Calculated properties

| Compound | Symmetry | Case | Theory | Remark | Result |
|---|---|---|---|---|---|
| NiAs-type SnCu | - | Ag_{Sn}, 1 out of 16 | v2-sregTM | - | DOS within ~0.4 eV of EF 0.318 states/eV per atom |
| Al2TeSe4 | I4/m | P substituting for Se, 1 in 16 | PBEsol+D3(BJ) | doubtful: the moment doesn't fit the electron count, so bands are partly filled on this k-mesh | net μ_spin per cell 0.626 Bohr magnetons; max. atomic spin moment ms 0.140 Bohr magnetons |
| V₂HfMoO₈ (010) surface | Cmm2 | 10.0 Å thin film | HSE06 | doubtful: it includes the strain energy of another functional's geometry | surface energy γ 0.41 J m-2 |
| antimony(III) sulfide (Sb₂S₃) | P2₁/m | freestanding sheet, 1 layer thick | rVV10 | - | cleavage energy Ecl 0.45 J m-2 |
| Ti₂Pt₂In (100) surface | P4/mbm | 3.7 Å thin film | HSE06 | - | calculated electronic band gap 0.00 eV |
| CrPdAs (001) surface | Pnma | 3.8 Å thin film | r2SCAN | doubtful: it includes the strain energy of another functional's geometry | surface energy γ 1.15 J m-2 |
| Sr₇In₃O₂ | P2/m | - | MS-B86bl | - | DOS within ~0.4 eV of EF 0.435 states/eV per atom |
| HfZr₂Se₃Te₃ | Cm | freestanding sheet, 2 ML | LDA | - | DOS within ~0.2 eV of EF 0.218 states/eV per atom |